Simulation summary

WZnCdMgO₆ (R3, rhombohedral) was studied in r2SCAN+D3(BJ)-ATM (remark: without LO-TO splitting), where its top zone-centre optical mode equals 831 cm^-1.
Within DFT (r2SCAN), Ag2InAlSe4 (I-4) (remark: without LO-TO splitting) is found to have a top zone-centre optical mode of 346 cm^-1.